Calculated properties

Compound; Symmetry; Functional; Bulk modulus [GPa]
Ta2HfW5; P-4m2; PBEsol; 256
Sc2HfP2; Immm; HSE06; 90
Be4Te3O; P-43m; PBEsol; 78
Hf2VCN2; Cm; PET-OMat-S (machine-learned potential); 235